DFT results

crystal; space group; theory; remark; result
Ca5Rh2Au; I4/mcm; DFT (r2SCAN); -; "ε″ (interband, 3 eV) 8.6; ε″ (interband, 5 eV) 4.0"
GeVS2; P63/mmc; DFT (r2SCAN); -; electronic DOS at the Fermi energy 0.31 per eV per atom
TiTaCo2Ir2Zn2; P-4m2; DFT (r2SCAN); -; net magnetic moment μ 0.00 μB per atom
RbBaDyBr6; P-31c; hybrid DFT (HSE06); 4f levels left out; calculated electronic band gap 5.72 eV
W5Mo4; C2/m; DFT (r2SCAN); -; "unscreened Drude plasma energy 7.44 eV; minimum unscreened plasma energy over polarizations 7.28 eV; energy of the lowest-lying plasmon 10.69 eV; solar-weighted absorptance of an optically thick sample 36 %; luminous transmittance of a 10 nm thick film 16 %; width of the energy range where the principal components of Re ε differ in sign 0.00 eV"
Rb2CeCuF8; P-1; r²SCAN+U; -; "distance between the nearest copper and fluorine atoms 1.85 Å; distance between the nearest cerium and fluorine atoms 2.15 Å; distance between the nearest rubidium and fluorine atoms 2.77 Å"
monoclinic FeAsO4; -; hybrid DFT (HSE06); -; calculated lowest direct bandgap 4.11 eV
Co4AlS8; F-43m; DFT (r2SCAN); -; "Co 3d orbital occupancy per atom 7.6; band center ε_3d − E_F of occupied Co states -1.62 eV; Al 3p orbital occupancy per atom 1.6; S 3p orbital occupancy per atom 4.5; band center ε_3p − E_F of occupied S states -3.47 eV"